Calculated properties

monoclinic hafnium(IV) oxide [P21/c, no. 14], defect pair of interstitial H and a S substitutional on O (H_i–S_O), charge 0, spin 1/2, on the O site with 3 Hf at a mean 2.08 Å, about C1 symmetry, nucleus: O with 4 Hf at 2.14 to 2.28 Å, 4.58 Å from the atom with the most spin by HSE06 (remark: this charge is never the stable one) -> p-projected spin magnetization within the atom's PAW sphere 0.010 electrons
corundum (aluminum(III) oxide), Pt substitutional on Al (PtAl), charge -2, spin 1/2, about C1 symmetry, nucleus: O with 3 Al at 1.78 to 1.88 Å, 2.54 Å from the atom with the most spin by HSE06 (remark: this charge is never the stable one) -> p-projected spin magnetization within the atom's PAW sphere 0.034 electrons